{"formula": "C5H12MgN2O9", "sg": "P-1", "xc": "r²SCAN+rVV10", "cell volume per atom [Å^3/atom]": 9}